Computed values

the reaction Cu(CH3)* → Cu* + CH3* on Al/Cu-terminated θ-CuAl2(101) was studied in RPBE//rev-vdW-DF2 (remark: this method puts whole depositions too far uphill), where its ΔE_rxn (species adsorbed separately) equals -0.34 eV. the gas-phase ion-pair formation e⁻ + InCl2(hmds) → InCl(hmds)⁺ + Cl⁻ + e⁻ (hmds: bis(trimethylsilyl)amido) was studied in PBE0-D3(BJ)//ωB97X-D3(BJ) (remark: not checked against measurements), where its thermochemical onset at 0 K equals 6.89 eV. Bi on Ga's site in beta-Ga2O3 (space group C2/m) (charge +1, spin 1/2, on the Ga site with 6 O at a mean 2.00 Å, about Cs symmetry, nucleus: O with 3 Ga at 1.89 to 2.13 Å and 1 Bi at 2.20 Å, 2.2 Å from the atom with the most spin) was studied in HSE06 hybrid DFT, where its isotropic hyperfine interaction with the oxygen-17 nucleus equals -45.8 MHz, its ¹⁷O dipolar hyperfine coupling T (A∥ = a_iso + 2T) equals -17.6 MHz, its Voronoi spin population of the atom equals 0.101 electrons, its Ns↑ − Ns↓ in the atom's PAW sphere equals 0.006 electrons and its local p-channel spin population (PAW-sphere projection) equals 0.088 electrons. The recoil ejection of Mg from the surface of pristine (100) facet of MgO (kick 50° from the outward normal at a random open azimuth to the Mg atom with 5 Mg-O bonds to the surface, 0.04 Å below the highest atom, 1.41 nm² cell at 0 K, single trajectory after a 18.21 eV recoil) was studied in r²SCAN molecular dynamics, where its peak restoring force on Mg equals 3.44 eV/Å, its vertical rise Δz of Mg at maximum force equals 2.06 angstrom, its off-normal flight angle at the point of Mg escape equals 63 °, its tangential kinetic energy of the magnesium atom as it breaks free of the surface equals 0.88 eV, its kinetic energy Ek of the slab as the magnesium atom comes free of the surface equals 2.24 eV and its Δr_max of the slab atoms as the ejected Mg comes clear equals 2.70 angstrom. Zn on Al's site next to Zn on Al's site in wurtzite AlN (space group P63mc) (charge +1, spin 3/2, about Cs symmetry, nucleus: Al with 4 N at 1.87 to 1.91 Å, 1.91 Å from the atom with the most spin, mean of 2 alike, the lower in isotropic coupling's size of 2 such) was studied in HSE06 hybrid DFT, where its ²⁷Al CQ equals 4.85 MHz, its ηQ equals 0.46, its Voronoi spin population of the atom equals -0.003 electrons, its Ns↑ − Ns↓ in the atom's PAW sphere equals -0.003 electrons, its local p-channel spin population (PAW-sphere projection) equals -0.004 electrons and its d-projected spin magnetization within the atom's PAW sphere equals 0.003 electrons. A B-for-Si substitution (B_{Si}) in beta-Si3N4 (charge state q = 0, spin S = 1/2, defect density 1×10²⁰ cm⁻³, relaxation time approximation at 300 K) was studied in PBEsol (partly with r²SCAN force constants) + T-matrix and Boltzmann transport (remark: the same calculation in r2SCAN missed its lab check; leaves out scattering by the defect's spin or reorientation; this method makes the pure crystal's conductivity far too high; sensitive to a small gap between the defect's levels), where its 50% accumulation frequency of the lattice thermal conductivity equals 4.1 THz and its phonon mean free path (MFP) at which cumulative κ reaches 50% of the total equals 250 nm. Within PBE0-D3(BJ)/SMD//B3LYP-D4, the aqueous cleavage of the Si-O bond of Si(OSi(OH)3)F2-OSi(OH)3 (a cluster model of SiO2) by acid hydrolysis with H3O⁺ (1 M etchant, 3 more waters treated explicitly, associative channel, distinct from the lowest-lying path found) (remark: this method missed its lab check; probably too high, as the hydronium must stay beside the bond) is found to have an overall free-energy barrier ΔG‡ (25 °C, largest climb from the reactants or any earlier minimum) of 74.0 kJ/mol. A Co-for-Zn substitution (Co_{Zn}) in ZnO (charge state 0, 3 unpaired spins, defect concentration 1e20 cm⁻³) was studied in PBEsol (partly with r²SCAN force constants) + T-matrix and Boltzmann transport (remark: the same calculation in r2SCAN missed its lab check; leaves out scattering by the defect's spin or reorientation; the change in the bonds probably reaches beyond the atoms calculated; sensitive to a small gap between the defect's levels), where its average phonon-defect relaxation rate 1/τ at 1.5 THz, force-constant change only equals 0.20 ns⁻¹, its average phonon-defect relaxation rate 1/τ at 2 THz, force-constant change only equals 0.78 ns⁻¹, its average phonon-defect relaxation rate 1/τ at 3 THz, force-constant change only equals 6.4 ns⁻¹ and its average phonon-defect relaxation rate 1/τ at 4 THz, force-constant change only equals 7.6 ns⁻¹. Within B2GP-PLYP-D3(BJ)//ωB97X-D3(BJ), the gas-phase dissociative ionization e⁻ + Co(CO)2(NO)(thf) → Co(CO)(NO)(thf)⁺ + CO + 2 e⁻ (thf: tetrahydrofuran) (remark: not checked against measurements) is found to have a thermochemical onset at 0 K of 8.04 eV. Within r²SCAN+rVV10, SiMe3Cl adsorbed on hydroxylated α-Al2O3(0001), with 5.1 terminal OH and 5.1 bridging OH per nm² (coverage 0.73 per nm², intact) (remark: at best metastable, as a reacted form is lower in r2SCAN+rVV10) is found to have a deformation energy of the surface of 0.04 eV, an E_def(adsorbate) of 0.01 eV, an interaction energy of the deformed adsorbate and surface of -0.51 eV and an adsorption energy contribution from nonlocal vdW correlation of -0.25 eV. Within rev-vdW-DF2, the Rh_Mo defect 0.6 Å beneath the Si-terminated (110) surface of Mo3Si (remark: this method missed its lab check on pure metals) is found to have a Rh_Mo defect formation energy with chemical potentials from solid Rh and solid Mo of -0.28 eV and a segregation energy relative to the equivalent site 4.1 Å below the surface (negative if this site is favored) of -0.87 eV. A Ge-for-Si substitution (Ge_{Si}) in orthorhombic Si2N2O (space group Cmc21) (charge -2, atom: N with 2 Si at 1.68 Å and 1 Ge at 2.04 Å, 1.8 Å from the defect) was studied in PBEsol ΔSCF on r²SCAN geometries (remark: such values missed their lab check; metastable, as the same atoms form a lower defect), where its binding-energy shift of the N 1s photoemission peak from its position in the defect-free material equals -2.49 eV.